Computed values

When monoclinic TiMoWNiGe8 (#6) is calculated with GGA-PBE, the Mo–neighbour distance averaged over the 9 closest atoms is 2.698 Å and the W–neighbour distance averaged over the 9 closest atoms is 2.671 Å.